Calculated properties

CN2NbTa2 (Amm2), (010) surface plane, 18.5 Å thin film | DFT-LDA | density of electronic states g(E) within roughly 0.2 eV on either side of the Fermi level: 0.391 states/eV per atom
PtSn4 (Ccce), (001) surface plane, 12.8 Å thin film | DFT (PBE) | density of electronic states g(E) within roughly 0.2 eV on either side of the Fermi level: 0.473 states/eV per atom
TiAgAl2 (P4/mmm), (110) surface, 6.1 Å film | DFT (PBE) | density of electronic states g(E) within roughly 0.2 eV on either side of the Fermi level: 0.900 states/eV per atom
Ge2HfSi2Ti (F222) | r2SCAN+rVV10 | density of electronic states g(E) within roughly 0.2 eV on either side of the Fermi level: 0.327 states/eV per atom
Nb2PdS6 (C2/m) | r2SCAN+D3(BJ) | density of electronic states g(E) within roughly 0.2 eV on either side of the Fermi level: 0.135 states/eV per atom
AsFeNa, (100)-oriented film, around 8 Å in thickness, indices relative to the ordered structure's axes, outermost As exchanged for Ga | DFT (PBE) | density of electronic states g(E) within roughly 0.2 eV on either side of the Fermi level: 0.763 states/eV per atom | electron spin polarization in an energy window around EF: -26.74 % | largest atomic spin magnetic moment: 2.323 Bohr magnetons
NiPtSi2 (Pmc2_1) | DFT (PBEsol) | density of electronic states g(E) within roughly 0.2 eV on either side of the Fermi level: 0.229 states/eV per atom
NiRuSi4 (P4/mmm), (101) surface plane, 6.4 Å thin film | DFT (PBE) | density of electronic states g(E) within roughly 0.2 eV on either side of the Fermi level: 0.446 states/eV per atom